- alpha-quartz silicon(IV) oxide in P3_221, As_Si–Sn_Si pair, charge 0, spin 1/2, about C1 symmetry, nucleus: Si with 4 O at 1.60 to 1.63 Å, 3.18 Å from the atom with the most spin: HSE06 (remark: this charge is never the stable one; the isotropic part lacks core polarization) weakest principal silicon-29 hyperfine coupling -3.81 MHz, ²⁹Si principal hyperfine coupling constant (intermediate in magnitude) -4.22 MHz, largest-magnitude principal component of A(²⁹Si) -10.6 MHz